Calculated properties

GAM predicts that monoclinic CuMnBr6 (C2/m) has a N(E) within ~0.4 eV of E_F of 0.800 states/eV per atom, an electron spin polarization in an energy window around E_F of 39.95 % and a maximum site-projected spin moment of 3.534 μ_B.
SOGGA gives a sheet of PtTa2S2Se4 a N(E) within ~0.4 eV of E_F of 0.175 states/eV per atom.
HSE12 predicts that Ti7C2N5 (R-3m) has a N(E) within ~0.4 eV of E_F of 0.257 states/eV per atom.
DFT-PBEsol gives Cu12AlAg3 (Immm) (remark: doubtful: it relaxed to a cell whose proportions differ from the given one's by over 8%) a N(E) within ~0.4 eV of E_F of 0.301 states/eV per atom and an alloy formation enthalpy from the Immm parent compounds Cu3Al and Cu3Ag of -1.535 meV/atom.
hybrid DFT (HSE06) predicts that rhombohedral Ca2RhZn3 (R-3m) has a N(E) within ~0.4 eV of E_F of 0.454 states/eV per atom.
DFT-PBEsol gives Li substituting for Nb in NbRu2Al (Fm-3m) (1 in 8) a N(E) within ~0.4 eV of E_F of 0.446 states/eV per atom.
DFT-PBEsol predicts that a neutral vacant silicon site (Va_Si) in orthorhombic LuAlSi (Cmcm) (36-atom cell) has a N(E) within ~0.4 eV of E_F of 0.319 states/eV per atom.
r2SCAN+rVV10 predicts that Au substituting for Pt in MgLaPtGe2 (I-4m2) (1 in 5) has a N(E) within ~0.4 eV of E_F of 0.224 states/eV per atom.
DFT-PBEsol predicts that H substituting for O in Sc3SnO (Pm-3m) (1 in 8) has a N(E) within ~0.4 eV of E_F of 0.866 states/eV per atom.
DFT-PBEsol gives neutral silicon on the cobalt site (Si_Co) (5-fold site) in monoclinic Zr2Co3Si5 (C2/c) (40-atom cell) a N(E) within ~0.4 eV of E_F of 0.365 states/eV per atom, a total spin moment per cell of 0.000 μ_B and a maximum site-projected spin moment of 0.000 μ_B.
DFT (r2SCAN) gives monoclinic AuCu4 (C2/m) a N(E) within ~0.4 eV of E_F of 0.275 states/eV per atom.
DFT-PBEsol predicts that Nb3Ni (Pm-3n) has a N(E) within ~0.4 eV of E_F of 1.135 states/eV per atom.
hybrid DFT (HSE06) predicts that neutral hydrogen in an interstitial position (H_i) in cubic K2NbRuO6 (Fm-3m) (40-atom cell) (remark: doubtful: the cells may be in different spin or electronic states, so their differences needn't come from the stated change) has a N(E) within ~0.4 eV of E_F of 0.254 states/eV per atom.
hybrid DFT (HSE06) gives ZrNiCuZn (F-43m) a N(E) within ~0.4 eV of E_F of 0.574 states/eV per atom.
hybrid DFT (HSE06) predicts that a neutral vacant manganese site (Va_Mn) in cubic MnFe2Al (F-43m) (32-atom cell) has a N(E) within ~0.4 eV of E_F of 0.354 states/eV per atom, an electron spin polarization in an energy window around E_F of -8.99 %, a total spin moment per cell of 19.86 μ_B and a maximum site-projected spin moment of 3.752 μ_B.
DFT (r2SCAN) gives Pt substituting for Pd (site 2 of 3) in La2Pd4Al3Si (P-4m2) (1 in 16) a N(E) within ~0.4 eV of E_F of 0.591 states/eV per atom.